Simulation summary

* a-GaZnO (Ga:Zn = 5:1), Ga atom (neighbours O at 1.81, 1.87, 1.90 and 1.92 Å; nearest metal Ga at 3.08 Å; 4.01 Å from the defect) at an O vacancy (charge +1; the missing O was bonded to 3 Ga; nearest metals Ga at 1.8 Å, Ga at 1.9 Å, Ga at 2.9 Å, Zn at 3.7 Å and Ga at 3.7 Å): r2SCAN (remark: not checked against measurements; a learned potential made the glass; this method's Ga and In couplings were 30 to 70% too small in two measured radicals; the isotropic part lacks core polarization; this form is never the stable one in HSE06) isotropic ⁶⁹Ga hyperfine coupling 247 MHz, principal ⁶⁹Ga hyperfine value (smallest in size) 241 MHz, principal ⁶⁹Ga hyperfine value (middle in size) 241 MHz, principal ⁶⁹Ga hyperfine value (largest in size) 260 MHz
* amorphous phase of In-Ga-Zn-O with 1:2:1 cation stoichiometry, Ga atom (neighbours O at 1.85, 1.86 and 1.92 Å; nearest metal Zn at 2.85 Å; 1.82 Å from the defect) with the most spin in its sphere at an O vacancy (charge +1; the missing O was bonded to 2 Ga and 1 Zn; nearest metals Zn at 1.8 Å, Ga at 1.8 Å, Ga at 2.9 Å, Ga at 3.2 Å and Ga at 3.2 Å): r2SCAN (remark: not checked against measurements; a learned potential made the glass; this method's Ga and In couplings were 30 to 70% too small in two measured radicals; the isotropic part lacks core polarization; this form is never the stable one in HSE06) isotropic ⁶⁹Ga hyperfine coupling 2182 MHz, principal ⁶⁹Ga hyperfine value (smallest in size) 2105 MHz, principal ⁶⁹Ga hyperfine value (middle in size) 2105 MHz, principal ⁶⁹Ga hyperfine value (largest in size) 2336 MHz
* am-Ga2O3, Ga atom (neighbours O at 1.90, 1.94, 1.95, 1.97 and 1.98 Å; nearest metal Ga at 2.76 Å; 4.47 Å from the defect) at an O vacancy (charge +1; the missing O was bonded to 3 Ga; nearest metals Ga at 1.9 Å, Ga at 2.3 Å, Ga at 2.9 Å, Ga at 3.2 Å and Ga at 3.5 Å): HSE06 on r²SCAN geometries (remark: not checked against measurements; a learned potential made the glass; this method's Ga and In couplings were 30 to 70% too small in two measured radicals; the isotropic part lacks core polarization; this form is never the stable one in HSE06) isotropic ⁶⁹Ga hyperfine coupling 20.1 MHz, principal ⁶⁹Ga hyperfine value (smallest in size) 19.5 MHz, principal ⁶⁹Ga hyperfine value (middle in size) 19.8 MHz, principal ⁶⁹Ga hyperfine value (largest in size) 20.9 MHz
* amorphous phase of In-Ga-Zn-O with 5:1:3 cation stoichiometry, Ga atom (neighbours O at 1.82, 1.83 and 1.88 Å; nearest metal Ga at 3.04 Å; 1.84 Å from the defect) with the most spin in its sphere at an O vacancy (charge +1; the missing O was bonded to 1 Ga and 2 Zn; nearest metals Ga at 1.8 Å, Zn at 2.0 Å, Zn at 2.2 Å, In at 2.9 Å and Ga at 3.4 Å): LAK on r²SCAN geometries (remark: not checked against measurements; a learned potential made the glass; the isotropic part lacks core polarization; this form is never the stable one in HSE06) isotropic ⁶⁹Ga hyperfine coupling 918 MHz, principal ⁶⁹Ga hyperfine value (smallest in size) 863 MHz, principal ⁶⁹Ga hyperfine value (middle in size) 865 MHz, principal ⁶⁹Ga hyperfine value (largest in size) 1025 MHz